Simulation summary

formula & system & theory & remark & passivation reaction energy (negative if exothermic) exchanging atoms with black P and graphite (Fermi level at mid-gap of 4H-SiC) [eV] \\
\hline
P-for-C substitution at a C dangling bond with three Si back-bonds near the Al2O3/4H-SiC(0001) interface & 4H-SiC(000-1) C-face/Al2O3, interface no. 2, 1.1 Å on the semiconductor side & r2SCAN meta-GGA & one site in one model; not checked against measurements & -0.25 \\